First-principles data

- a Si vacancy near the interface of HfO2 on Si(001), 3.0 Å into the Si from interface 2, the lower (001) face of Si against HfO2, at a site bonded to 4 Si: DFT-HSE06 (remark: one site in one model; a broken-symmetry spin state; this method missed its lab check) vertical charge transition level above the Si VBM (charge 0 → -1) 1.05 eV, E<sub>rel</sub> (q: 0 → -1, after the vertical transition) 0.31 eV, vertical charge transition level above the Si VBM (charge -1 → 0) 0.46 eV, E<sub>rel</sub> (q: -1 → 0, after the vertical transition) 0.28 eV, ΔQ (0/-1) 3.0 amu^½ Å